First-principles data

Compound	Symmetry	Method	Remark	Slope of ln(magnetic moment) vs. ln(volume)	Bulk modulus B [GPa]
NdYbSe$_{3}$	Cmcm	r2SCAN+rVV10	4f moments left out	-0.47	65.7